Calculations on the gas-phase reaction TeCl(SH) → TeCl + SH with a collision-limit estimate on CCSD(T)//PBE0-D3(BJ) (remark: not checked against measurements; spin-orbit coupling is treated only roughly) yield an upper bound on log10(k∞/s⁻¹) at 200 °C of -7.2, an upper bound on log10(k∞/s⁻¹) at 300 °C of -3.1 and an upper bound on log10(k∞/s⁻¹) at 400 °C of -0.2. With r2SCAN ΔSCF, we obtain for Au on Si's site next to a vacancy of Si in diamond cubic Si (Fd-3m) (charge -1, atom: Au with 6 Si at 2.65 to 2.66 Å, part of the defect) (remark: such values missed their lab check, which had only other elements; the reference defect: the ground state's spin is unsure; one k-point can split like atoms by about 0.3 eV; the frozen core may make Au's shifts too large; less sure, as charge may have moved towards the hole) an Au 4f binding energy minus that of gold substituting for silicon in charge state -1 of 0.53 eV and a final-state contribution to the Au 4f core-level shift relative to Au on the Si site in charge state -1 of -0.10 eV. Calculations on polar o-HfO2 with 6.25% of the cations replaced by Sc and 1.56% of the O sites left vacant as compensation (single-domain (111) epitaxial film at -1% in-plane biaxial strain, single Hf30Sc2O63 SQS, 1 ∥ long axis, 3 ∥ polarization defined relative to the fluorite phase) with LDA (remark: not checked against measurements) yield an effective d33 of a film clamped by its substrate, along the film normal of -1.53 pm/V. Calculations on TiCl4 on the fully Si–OH terminated 4H-SiC(0001) surface (undissociated, 1.02 molecules/nm²) with r2SCAN+rVV10 (remark: an idealized termination) yield a total Bader charge summed over the adsorbate atoms, net of nuclear charge of 0.01 e and a ΔE_vac on adsorption of 0.04 eV. With rev-vdW-DF2, we obtain for the reaction C2H2* → CHC* + H* on Si-terminated IrSi(011) (axes b < a < c) (remark: not checked against measurements) a ΔE_r (each adsorbed species calculated separately) of 0.57 eV. Calculations on gaseous WF5⁻ (triplet, anion of: tungsten pentafluoride) with ωB97M-V//ωB97X-D3(BJ) (remark: the singlet is spin-contaminated, so the true gap is probably about twice this) yield a ΔE(triplet → singlet) excluding zero-point energy of 0.24 eV. Calculations on an O atom (of a hydroxyl; neighbours Ga at 2.05 Å (which has 4 O), In at 2.30 Å (6 O), In at 2.39 Å (5 O); H at 0.987 Å; 0.99 Å from the defect) at an O vacancy holding two H (charge +2; as one H on metal and a hydroxyl; the missing O was bonded to 2 In, 1 Ga and 1 Zn; nearest metals Ga at 1.7 Å, Zn at 2.0 Å, In at 2.6 Å, In at 2.9 Å and Ga at 3.1 Å) in low-density a-InGaZnO4 (ρ = 5.53 g/cm³) with r2SCAN (remark: not checked against measurements; a learned potential made the glass; without the cell's charged background, about 0.2 eV higher per unit of positive charge; with the core hole its sign may differ) yield an O 1s binding energy shift in the initial-state approximation, relative to the O mean in the pristine film of 1.18 eV and a change in the atom's initial-state O 1s binding energy on introducing the defect of 1.36 eV. With PBEsol, we obtain for Cl replacing O in amorphous Al2O3 between ruthenium (0001) electrodes (2.0 Å from the outermost atomic plane of the electrode at interface 1, coordinated by 2 Al and 1 Ru, 10.5×10¹³ cm⁻²) (remark: one site in one model; the defect moves or rebonds away from this site; only its sign was checked against measurements) a ΔΦ_e, positive for increasing effective work function of -0.49 eV. With LAK on r2SCAN geometries, we obtain for As-doped 4H-SiC (P6₃mc, 1.3×10²¹ cm⁻³, 2.78% of Si sites substituted) (neutral impurity under periodic boundary conditions, cubic-like (k) site surrounded by 4 C, site-symmetry group 3m, cell held at the undoped r2SCAN lattice, without spin-orbit coupling) (remark: the same calculation in HSE06 missed its lab check; another form is close in energy, and other methods may prefer it) a calculated energy gap change due to doping, between the band edges of host character of -0.053 eV. Calculations on Sb_2 on clean monoclinic HfO2(-111) (unreacted on the surface) with PBEsol (remark: the same calculation in r2SCAN+rVV10 missed its lab check; the heaped form may be barely stable, or a saddle) yield an energy of the heaped or upright form less the flat-lying form of 0.81 eV. With optB88-vdW//r2SCAN+rVV10, we obtain for the reaction O-H* + Mo(MeCp)(CO)2(NO) → O-Mo(CO)2(NO)* + MeCpH (Mo(MeCp)(CO)2(NO) = dicarbonyl(methylcyclopentadienyl)(nitrosyl)molybdenum) at a full inhibitor layer of (dimethylamino)trimethylsilane (bound by SiMe3(NMe2) + H* → SiC3H9* + C2H7N; 2.7 per nm²) on amorphous Al2O3 with 7.2 OH/nm² (1.11 nm² periodic slab model) (remark: not checked against measurements; one patch of a glass that a learned potential made; the slab has a lower form) an energy of the adsorbed products relative to the separated reactants of 1.45 eV and a ΔE_rxn (separated reactants → separated products) of 0.94 eV. With r2SCAN on r2SCAN+rVV10 geometries, we obtain for the 180° domain wall on the (10-10) plane in wurtzite Al0.500Zn0.250Ti0.250N (IDB* zigzag wall, one random alloy configuration, 216-site supercell) (remark: not checked against measurements) a domain wall energy of 179 mJ/m² and an average activation energy per unit wall area for moving a flat domain wall by one step of 307 mJ/m².